DFT results

orthorhombic In3PdPt2Zn3Zr3 in Imm2, no. 44; BEEF-vdW (remark: doubtful: it includes the strain energy of another functional's geometry); excess enthalpy over a mechanical mixture of F-43m ZrPtZnIn and F-43m ZrPdZnIn: -1.434 meV/atom